BaPt4Pd8 in C2/m, neutral interstitial platinum, 26-atom cell / HSE06 hybrid DFT / DOS near E_F (about ±0.4 eV): 0.728 states/eV per atom
PdPtSn in P31m, neutral carbon interstitial, 27-atom cell / HSE06 hybrid DFT / DOS near E_F (about ±0.4 eV): 0.203 states/eV per atom
Mg14CuBi in P-6m2, aluminum substitutional on magnesium (next to 12 Mg), 7.14% Al / r2SCAN meta-GGA / DOS near E_F (about ±0.4 eV): 0.368 states/eV per atom
Sr2CuGa in R3m / r²SCAN+D3(BJ)-ATM / DOS near E_F (about ±0.4 eV): 0.749 states/eV per atom
Ga3AlP2Sb2 in R3m, Cd substituting for Ga (site 1 of 3), 1 in 12 / HISS / DOS near E_F (about ±0.4 eV): 0.096 states/eV per atom
PtNiPb2O6 in R3 / HSE06 hybrid DFT (remark: not the ground state) / DOS near E_F (about ±0.4 eV): 0.003 states/eV per atom / maximum local spin moment: 1.745 Bohr magnetons
ScHfPt6 in P4/mmm, neutral hafnium monovacancy, 32-atom cell / r2SCAN meta-GGA / DOS near E_F (about ±0.4 eV): 0.591 states/eV per atom
HfAg3S4 in P-43m / OFR2 / DOS near E_F (about ±0.4 eV): 0.703 states/eV per atom
BaAg2In2 in Cmme / HSE12s / DOS near E_F (about ±0.4 eV): 0.552 states/eV per atom
ordered Ag4In0.5Ga0.5SnSb2 in Fmm2 / DFT-LDA / DOS near E_F (about ±0.4 eV): 0.333 states/eV per atom
La2Rh4AuAs3 in P-4m2, neutral As vacancy (4-fold site), 30-atom cell / r²SCAN+SOC / DOS near E_F (about ±0.4 eV): 0.617 states/eV per atom
Mg5Ag4Cu in P4/mmm, indium substitutional on silver (8-fold site), 1 in 16 / AM05 / DOS near E_F (about ±0.4 eV): 0.285 states/eV per atom
Ba2WAlO6 in I4/mmm, neutral barium monovacancy, 30-atom cell / BEEF-vdW / DOS near E_F (about ±0.4 eV): 0.356 states/eV per atom
Ta3Pt in Pm-3n / BEEF-vdW / DOS near E_F (about ±0.4 eV): 1.020 states/eV per atom
BaSi2 in P6/mmm, iron substitutional on silicon, 1 in 24 / r²SCAN+rVV10 / DOS near E_F (about ±0.4 eV): 0.448 states/eV per atom / spin polarisation of the electronic states near the Fermi level: -3.61 % / total spin moment m_s of the cell: 2.018 Bohr magnetons / maximum local spin moment: 2.432 Bohr magnetons
Fe2Co3Pd3 in P-4m2 / BEEF-vdW / DOS near E_F (about ±0.4 eV): 0.805 states/eV per atom / spin polarisation of the electronic states near the Fermi level: -62.58 % / maximum local spin moment: 2.995 Bohr magnetons
ScTaCr4 in F-43m / GGA-PBEsol / DOS near E_F (about ±0.4 eV): 0.660 states/eV per atom / Hill shear modulus: 77.27 GPa / Young's modulus E in the Hill approximation: 206.7 GPa / C11: 305.3 GPa / C12: 164.9 GPa / C44: 82.38 GPa
ordered LaIr2Sn1.5Ge0.5 in P-4m2, neutral interstitial iridium, 30-atom cell / r²SCAN+SOC / DOS near E_F (about ±0.4 eV): 0.477 states/eV per atom
Ta4SeS11 in Pm / rev-vdW-DF2 / DOS near E_F (about ±0.4 eV): 0.183 states/eV per atom / energy relative to the composition-weighted average of TaSe3 and TaS3 in their P21/m forms: -10.92 meV atom⁻¹
Ta6Mo in I4/mmm, Sn substituting for Ta (site 2 of 3), 1 in 30 / GGA-PBEsol / DOS near E_F (about ±0.4 eV): 1.028 states/eV per atom
B5N4As in Imm2, germanium substitutional on boron (next to 3 N), 1 in 25 / SOGGA / DOS near E_F (about ±0.4 eV): 0.050 states/eV per atom
hcp Mg, substitutional lead dopant, 1 in 36 / r²SCAN+D3(BJ) / DOS near E_F (about ±0.4 eV): 0.344 states/eV per atom
Ag2In6Sn in Cm / mBEEF / DOS near E_F (about ±0.4 eV): 0.397 states/eV per atom
HfZr2AlN in Cmcm / HISS / DOS near E_F (about ±0.4 eV): 0.376 states/eV per atom / highest Γ-point phonon frequency of the simulation cell: 548.5 cm-1
La2Rh3ZnSi4 in P-4m2, cobalt substitutional on rhodium (5-fold site), 1 in 12 / HSE06 hybrid DFT / DOS near E_F (about ±0.4 eV): 0.458 states/eV per atom
LuPt2Si2 in P4/nmm, yttrium substitutional on lutetium, 1 in 8 / r²SCAN+SOC / DOS near E_F (about ±0.4 eV): 0.411 states/eV per atom
CoCu2Al2 in I4/mmm / OFR2 / DOS near E_F (about ±0.4 eV): 0.730 states/eV per atom / spin polarisation of the electronic states near the Fermi level: -49.77 % / maximum local spin moment: 1.588 Bohr magnetons
Ba4AgGe in C2/c / OFR2 / DOS near E_F (about ±0.4 eV): 0.952 states/eV per atom
Y8CP3S4 in R-3m / r2SCAN meta-GGA / DOS near E_F (about ±0.4 eV): 0.263 states/eV per atom
LaPtNiAl in R3m, neutral nickel antisite on the platinum site, 32-atom cell / r2SCAN meta-GGA / DOS near E_F (about ±0.4 eV): 0.573 states/eV per atom
ordered Hf0.25Zr0.5Ti1.25N in Pmm2, tin substitutional on titanium (site 4 of 4), 1 in 15 / GGA-PBEsol / DOS near E_F (about ±0.4 eV): 0.533 states/eV per atom
purple gold (AuAl2) / optB88-vdW / DOS near E_F (about ±0.4 eV): 0.305 states/eV per atom